Simulation summary

Calculations on Li on Ga's site in wurtzite GaN (P63mc) (charge 0, spin 1, about Cs symmetry, nucleus: Ga with 4 N at 1.91 to 1.96 Å, 3.84 Å from the atom with the most spin, mean of 2 alike) with PBEsol on HSE06 geometries (remark: the isotropic part lacks core polarization) yield a ⁶⁹Ga isotropic hyperfine coupling of -10.8 MHz and a ⁶⁹Ga anisotropic hyperfine parameter b (A∥ = a + 2b) of 1.25 MHz.